According to PBE, BaY2Zr [P-6m2] (remark: doubtful) has a mean Fermi velocity of 2.398 10⁵ m/s.